{"compound": "ruthenium", "space_group": "P63/mmc", "system": "ordered alloy with antimony at a site fraction x = 1/16 on the ruthenium sublattice, charge-neutral Ru15Sb cell with P-6m2 symmetry", "method": "r2SCAN meta-GGA", "remark": "good to about 1 Å³", "misfit volume per Sb solute atom with respect to the pure host [Å³]": 6.1}